First-principles data

At the ωB97M-V/C-PCM//B3LYP-D4 level, HF-mediated Si–Ge bond scission in the SiGe model cluster Si(OH)3-Ge(SiH3)3 in water (extra explicit waters: 3, etchant: 1 M, mechanism: associative) (remark: this method missed its lab check; the change with temperature is unreliable; ωB97M-V's barriers for Ge and SiGe are far above those from measured etch rates) shows a log10 of the Eyring rate per bond in s⁻¹ (80 °C, 1 mol/L of etchant) of 1.6.
According to r²SCAN + Landauer transport, the Ni-containing symmetric tilt CSL boundary Σ13 (431)[-111] in fcc-Cu (Cu-site substitution, solute areal density 3.07 nm⁻²) (remark: this method missed its lab check on pure metals' clean boundaries; the solute hardly binds there; the solute's site lies off the boundary plane; may not be converged) has a specific resistance added to the clean boundary's of 0.041 fΩ m², a specific resistance of 0.182 fΩ m², a mean electron reflection probability of 17.4 % and a Landauer conductance per area of 0.9555 ×10¹⁵ S/m².
At the rev-vdW-DF2 level, the band of the C-C stretch of CH bonded to two C and Hf (mixed with the bend of CH bonded to two C and Hf; C-C stretch of CH3 bonded to C; the highest in wavenumber of 3 such; 2 modes per cell) at the reacting site after the step O-H* + Hf(MeCp)2Me(OMe) → O-Hf(MeCp)2Me* + MeOH on (101) surface of α-cristobalite SiO2 with 4.9 Q³ silanols/nm² (1.6 nm² supercell) (remark: not checked against measurements; the product may have lower forms) shows an infrared intensity (per cell, field normal to the surface) of 1.6 km/mol.
According to rev-vdW-DF2, Mo((CH3)3CN)2(N(CH3)2)2 adsorbed on Si-terminated tetragonal MoSi2(112) precovered with 1.8 (CH3)3CN per nm² (1.65 nm² surface supercell) (remark: this method missed its lab check on clean surfaces; the surface itself rearranges) has an adsorption energy (negative if bound) of -1.49 eV and a change in adsorption energy from the clean surface (positive if weaker) of 1.59 eV.
According to ωB97X-D3(BJ), the MoClF5 + HCl → MoCl2F4 + HF TS (protolysis, gas phase) (via the spin-singlet route) has a magnitude of the imaginary frequency of 546 cm-1 and a total Hirshfeld charge on the first reactant's atoms of -0.01 e.
According to binary-encounter-Bethe (BEB) theory on G0W0 levels//ωB97X-D3(BJ), gaseous HfCl(OEt) (name: chloro(ethoxo)hafnium) (remark: not checked against measurements; the spin-orbit correction may lower a closed shell slightly too much) has an electron-impact ionization rate coefficient (Maxwellian electrons, kT = 2 eV) of 1.4e-15 m³/s, an electron-impact ionization rate coefficient (Maxwellian electrons, kT = 3 eV) of 6.9e-15 m³/s, an electron-impact ionization rate coefficient (Maxwellian electrons, kT = 5 eV) of 3.2e-14 m³/s and an electron-impact ionization rate coefficient (Maxwellian electrons, kT = 10 eV) of 1.4e-13 m³/s.
At the HSE level, an Ag_Zn-F_O pair in ZnO (charge +1, spin 1/2, about Cs symmetry, nucleus: O with 3 Zn at 1.94 to 1.99 Å and 1 Ag at 2.05 Å, 2.05 Å from the atom with the most spin, mean of 2 alike) shows a principal ¹⁷O hyperfine value (smallest in size) of 3.84 MHz, a principal ¹⁷O hyperfine value (middle in size) of 4.20 MHz, a principal ¹⁷O hyperfine value (largest in size) of -65.9 MHz and a core-polarization part of the isotropic ¹⁷O hyperfine coupling of 19.8 MHz.
At the r²SCAN level, a Ga atom (bonded to 6 O; 3.91 Å from the defect) at an O vacancy (charge 0; the missing O was bonded to 1 In, 2 Ga and 1 Zn; nearest metals Ga at 1.8 Å, In at 1.8 Å, Zn at 2.5 Å, Ga at 2.5 Å and Ga at 3.5 Å) in non-crystalline In–Ga–Zn oxide with [In]:[Ga]:[Zn] = 3:2:1 (remark: not checked against measurements; a learned potential made the glass; with the core hole its sign may differ) shows an initial-state Ga 1s binding-energy shift (relative to its element's mean in the defect-free film) of -0.12 eV and an initial-state Ga 1s binding-energy shift (relative to the same atom without the defect) of 0.01 eV.
At the G0W0@r²SCAN + r²SCAN relaxation energies level, W_C in Si2CN4 in No. 41 (remark: spin-orbit coupling matters here, and is left out; less sure for a partly filled d or f shell; a charge may not be stable; an unsure finite-size correction; the carriers may be the host's own; the host's gap may be too narrow; not converged with the cell's size; not checked against measurements) shows a transition level above valence band (-3/-4) of 6.30 eV.
According to rev-vdW-DF2//r²SCAN+rVV10, the reaction H(surface) + 1/2 Br2(g) → Br(surface) + 1/2 H2(g) on Br-substituted H/4H-SiC(0001) (one H atop each outermost Si, 12.2 H per nm² replaced) (surface unit cell of 0.98 nm²) (remark: r2SCAN+rVV10 missed its lab check on metals; a rebuilt layer, which a real surface needn't reach; on the hexagonally stacked one of this polytype's two terraces) has a mean reaction energy (from zero up to this coverage) of -0.31 eV.
According to r²SCAN+rVV10, the band of the umbrella of CH3 bonded to C (2 modes per cell) at the reacting site after the step ZnEt2 → ZnEt* + Et* on bare Rh(111) (1.0 nm² cell) (remark: such values missed their lab check in r2SCAN+rVV10; the product may have lower forms) has a harmonic wavenumber (intensity-weighted mean) of 1388 cm-1.
According to rev-vdW-DF2 with HSE06 band edges, Nb_Sb in BiSbTe3 in No. 10 (chemically ordered alloy, elemental reservoirs (Δμi = 0 for all species)) (remark: an unsure finite-size correction; not checked against measurements) has a formation energy with Fermi level in mid gap of 0.31 eV and a most stable charge with Fermi level in mid gap of 2 e.
According to PBE0-D3(BJ)/SMD//B3LYP-D4, H3PO4-mediated Si–O bond scission in the SiO2 model cluster Si(OH)2F-OSiH3 in water (microsolvated by 6 extra waters, 1 mol/L etchant, associative route, not the most favorable path found) (remark: this method missed its lab check) has a Gibbs energy barrier at 25 °C (largest rise from the reactants or any minimum reached first) of 64.9 kJ/mol.
At the HSE level, Co_Al in corundum (Al2O3) (charge +1, spin 1/2, about C3 symmetry, nucleus: O with 1 Co at 1.86 Å and 3 Al at 1.88 to 2.04 Å, 1.86 Å from the atom with the most spin, mean of 3 alike) shows an isotropic ¹⁷O hyperfine coupling a of -3.76 MHz, an axial ¹⁷O hyperfine coupling b (A∥ = a + 2b) of -9.38 MHz, a quadrupole coupling eQVzz/h of ¹⁷O of -6.11 MHz, a field-gradient asymmetry η of 0.44, a net spin on the atom (in its Voronoi cell) of -0.002 electrons and a net p spin on the atom (in its PAW sphere) of -0.004 electrons.
According to HSE06 on r²SCAN geometries, an O atom (neighbours Ga at 1.81 Å (which has 4 O), In at 2.16 Å (6 O), In at 2.26 Å (6 O); 3.22 Å from the defect) at an O vacancy with one H 3.5 Å away (charge 0; as H on metal; the missing O was bonded to 1 In, 1 Ga and 2 Zn; the metals nearest to the vacant site are Zn at 1.6 Å, Ga at 2.1 Å, Zn at 2.2 Å, Zn at 2.2 Å and Zn at 3.6 Å) in am-InGaZnO4 (remark: not checked against measurements; a learned potential made the glass; this form is never the stable one in HSE06) has an isotropic ¹⁷O hyperfine coupling of -12.8 MHz, a principal ¹⁷O hyperfine value (smallest in size) of -2.2 MHz, a principal ¹⁷O hyperfine value (middle in size) of -2.5 MHz and a principal ¹⁷O hyperfine value (largest in size) of -33.7 MHz.
According to r²SCAN+rVV10, the band of the O-H stretch of hydrogen-bonded OH bonded to Si (one mode per cell) at the reacting site after the step O-H* + HfCl4 → O-HfCl3* + HCl on OH-functionalized Si(111) surface with one group bonded to each top-layer Si (1.2 nm² supercell) (remark: an idealized termination; the product may have lower forms) has a harmonic wavenumber of 3552 cm-1 and a harmonic wavenumber with D in place of H of 2589 cm-1.
According to RPBE//rev-vdW-DF2, the reaction (CH3)2NNH2* → N(CH3)2* + NH2* on Ru(0001) precovered with 3.1 Me-amd per nm² (1.59 nm² cell, Me-amd: N,N'-dimethylacetamidinate) (remark: the barrier may be too high, as the path starts above the reactants' lowest state) has an energy of the transition state relative to the gas-phase reactant of 3.04 eV.
At the LAK on r²SCAN geometries level, an O atom (bonded to 2 In and 2 Zn; 2.96 Å from the defect) at interstitial H (charge -1; as a hydroxyl; nearest metals Zn at 2.4 Å, Zn at 2.4 Å, Zn at 2.4 Å, Ga at 2.6 Å and In at 2.7 Å) in amorphous In-Ga-Zn oxide (In:Ga:Zn = 5:1:6) (remark: such values missed their lab check; a learned potential made the glass; it may ionize in a larger cell; metals trap two of the electrons, and in HSE06 such forms are almost never as stable as charge +1; includes a lasting rearrangement of the glass; the sign means little, as η is near 1) shows a quadrupole coupling C_Q of ¹⁷O of 2.22 MHz.
According to a collision-limit estimate on CCSD(T)//PBE0-D3(BJ), the gas-phase reaction LaCp2Cl → LaCp2 + Cl (remark: not checked against measurements; a large T1 diagnostic) has a log10 of an upper bound on the high-pressure rate constant in s⁻¹ (200 °C) of -41.3, a log10 of an upper bound on the high-pressure rate constant in s⁻¹ (300 °C) of -31.2 and a log10 of an upper bound on the high-pressure rate constant in s⁻¹ (400 °C) of -24.0.
At the PBEsol on HSE06 geometries level, a Cl_O-Mg_Ga pair in monoclinic Ga2O3 (charge +1, spin 1/2, on the O site with 3 Ga at a mean 1.91 Å and the Ga site with 6 O at a mean 2.00 Å, about C1 symmetry, nucleus: Ga with 4 O at 1.81 to 1.92 Å, 1.92 Å from the atom with the most spin) shows a quadrupole coupling eQVzz/h of ⁶⁹Ga of 22.0 MHz and a net spin on the atom (in its Voronoi cell) of -0.003 electrons.
At the optB86b-vdW on r²SCAN geometries level, vacancy-mediated migration of Co in ZrSi2 in No. 63 (substitutional on the Zr site, bound to V_Zr, lattice parameters c < a < b, chemical-potential bounds set by elemental phases or spontaneous vacancies, no competing compounds) (remark: the same calculation in r2SCAN missed its lab check; diffusion in real samples may be far faster) shows an activation energy of diffusion with equilibrium vacancies (Zr-rich) of 6.37 eV and an activation energy of diffusion with equilibrium vacancies (Si-rich) of 4.36 eV.
At the r²SCAN level, an Ca atom inserted into amorphous TiO2 (charge +2 e, most stable site in each amorphous cell, cell-averaged) (remark: a learned potential made the glass) shows a Bader charge of Ca of 1.63 e and a net spin moment of 0.0 μB.
According to r²SCAN, an ordered alloy formed by replacing 1 out of every 8 N atoms with F in TiN in No. 225 (neutral Ti8N7F cell of symmetry Fm-3m, in tension along [100], other stresses relaxed) has a distance between the Ti-F neighbours that the load stretches most (at 0% tensile strain) of 2.289 Å, a distance between the Ti-F neighbours that the load stretches most (at 1% tensile strain) of 2.323 Å, a distance between the Ti-F neighbours that the load stretches most (at 2.5% tensile strain) of 2.375 Å, a distance between the Ti-F neighbours that the load stretches most (at 5% tensile strain) of 2.465 Å, a distance between the Ti-F neighbours that the load stretches most (at 7.5% tensile strain) of 2.550 Å and a distance between the Ti-F neighbours that the load stretches most (at 10% tensile strain) of 2.636 Å.
At the LAK on r²SCAN geometries level, an In atom (bonded to 4 O; 2.88 Å from the defect) at an O vacancy holding two H (charge +2; as one H on metal and a hydroxyl; the missing O was bonded to 3 Ga; nearest metals Ga at 1.5 Å, Zn at 2.9 Å, Ga at 3.0 Å, Ga at 3.0 Å and Ga at 3.0 Å) in amorphous In-Ga-Zn oxide (In:Ga:Zn = 1:4:1) (remark: such values missed their lab check, which had only other elements; a learned potential made the glass; includes a lasting rearrangement of the glass) shows a quadrupole coupling C_Q of ¹¹⁵In of 222 MHz.